Calculated properties

trigonal MoSe2 [P31m] by r²SCAN+rVV10 -> static dielectric constant 22.9; vs measured: MoSe2 (2H, P63/mmc): static permittivity = 17.8 (in the basal plane, infrared reflectivity)
orthorhombic TaNS [Pmmn] by HSE -> calculated direct gap Eg^dir 1.66 eV
LiCaYN2 [P3m1] by r²SCAN+rVV10 -> calculated bandgap energy 2.91 eV
triclinic KNbMoO6 [P1] by r²SCAN with independent particles and HSE06's gap, where absorption reaches 1 per μm (remark: by direct transitions alone, 0.52 eV above the indirect gap) -> photon energy at which the absorption coefficient reaches 1 μm⁻¹ 3.89 eV